Calculations on an adlayer of NiCp on Al-terminated Ni2Al3(10-11) (lateral cell area: 1.93 nm²) with r2SCAN+rVV10//rev-vdW-DF2 (remark: not checked against measurements; lies above a mixture of thinner and denser layers in rev-vdW-DF2) yield an average formation energy per adsorbate at a coverage of 4.1 nm⁻², relative to bulk Ni and gas-phase CH4 and H2 of 5.12 eV.
With RPBE//rev-vdW-DF2, we obtain for Cp-covered Al-terminated NiAl(100) (lateral cell area: 1.0 nm²) (remark: not checked against measurements; a forced packing, past saturation) an E_f per adsorbate at 5.0 nm⁻² (average, referenced to CH4(g) and H2(g)) of 6.90 eV and an E_f per adsorbate at 6.0 nm⁻² (average, referenced to CH4(g) and H2(g)) of 7.50 eV.
Calculations on an adlayer of dmap on Al/Cu-terminated θ-CuAl2(101) (1.41 nm² cell, dmap: 1-dimethylamino-2-propoxide) with r2SCAN+rVV10//rev-vdW-DF2 (remark: not checked against measurements) yield a mean energy of formation per adspecies at a surface density of 0.7 nm⁻², relative to CH4, H2O, NH3 and H2 gases of 2.88 eV, a mean energy of formation per adspecies at a surface density of 1.4 nm⁻², relative to CH4, H2O, NH3 and H2 gases of 3.09 eV, a mean energy of formation per adspecies at a surface density of 2.1 nm⁻², relative to CH4, H2O, NH3 and H2 gases of 3.25 eV and a mean energy of formation per adspecies at a surface density of 4.3 nm⁻², relative to CH4, H2O, NH3 and H2 gases of 3.68 eV.
Calculations on an adlayer of CH3O on Rh(100) (1.16 nm² cell) with r2SCAN+rVV10//rev-vdW-DF2 (remark: a forced packing, past saturation) yield a coverage-dependent average formation energy per adsorbate, θ = 11.2 nm⁻², relative to CH4, H2O and H2 in the gas phase of 1.33 eV.